compound, space group, theory, formation energy [eV per atom]
Ir3B2, Fdd2, DFT (r2SCAN), -0.21
K2SrP4O12, I-4, PBE0, -2.51
ZnBe2Te3, Cc, HSEsol, -0.52
MgZr5Ru6, Immm, DFT (r2SCAN), -0.64